{"compound": "Li₂InBS₄", "space_group": "I4̄, No. 82", "method": "PET-OMat-S (machine-learned potential)", "remark": "without LO-TO splitting", "top zone-centre optical mode [cm⁻¹]": 604}
{"compound": "rubidium mercury indium bromide (RbHgInBr₆)", "space_group": "P312, No. 149", "method": "DFT (PBEsol)", "remark": "without LO-TO splitting", "top zone-centre optical mode [cm⁻¹]": 181}
{"compound": "antiperovskite Sr₃SnO", "space_group": "Pm3̄m, No. 221", "system": "uniaxial [001] strain of -0.8%", "method": "PBEsol+D3", "remark": "without LO-TO splitting", "top zone-centre optical mode [cm⁻¹]": 289}
{"compound": "IrPt", "space_group": "Pmma", "method": "r2SCAN meta-GGA", "remark": "without LO-TO splitting", "top zone-centre optical mode [cm⁻¹]": 186}
{"compound": "ordered InP₀.₅Sb₀.₅", "space_group": "R3m, No. 160", "method": "DFT-LDA", "remark": "without LO-TO splitting", "top zone-centre optical mode [cm⁻¹]": 305}
{"compound": "calcium cobalt ruthenium germanide (CaCoRuGe₂)", "space_group": "I4̄m2, No. 119", "method": "DFT (PBEsol)", "remark": "without LO-TO splitting", "top zone-centre optical mode [cm⁻¹]": 310}
{"compound": "Li₂SnSSe₂", "space_group": "Imm2, No. 44", "method": "PET-OMat-S (machine-learned potential)", "remark": "without LO-TO splitting", "top zone-centre optical mode [cm⁻¹]": 339}
{"compound": "intermetallic PdAuIn₂", "space_group": "P3̄m1, No. 164", "system": "+3% isotropic strain within the (0001) plane", "method": "DFT-LDA", "remark": "without LO-TO splitting", "top zone-centre optical mode [cm⁻¹]": 218}
{"compound": "intermetallic ScCu₄In", "space_group": "F4̄3m, No. 216", "system": "uniaxial [001] strain of +2.4%", "method": "HSE06 hybrid DFT", "remark": "without LO-TO splitting", "top zone-centre optical mode [cm⁻¹]": 287}
{"compound": "Na6OSe2", "space_group": "P-3m1", "system": "on the lattice of Na6OTe2", "method": "r2SCAN meta-GGA", "remark": "without LO-TO splitting", "top zone-centre optical mode [cm⁻¹]": 353}
{"compound": "intermetallic Mg₂PtAg", "space_group": "Fm3̄m, No. 225", "method": "PET-OMAD-S (machine-learned potential)", "remark": "without LO-TO splitting", "top zone-centre optical mode [cm⁻¹]": 282}
{"compound": "TiV2Au", "space_group": "F-43m", "method": "SevenNet-0 (machine-learned potential)", "remark": "without LO-TO splitting", "top zone-centre optical mode [cm⁻¹]": 168}